compound & space group & theory & states at Fermi level with spin-orbit coupling [per eV per atom] & cohesive energy with spin-orbit coupling [eV/atom] \\
\hline
Y$_{2}$Ir$_{3}$Si$_{4}$ (yttrium iridium silicide) & Cmce & DFT (r2SCAN) & 0.42 & 6.09 \\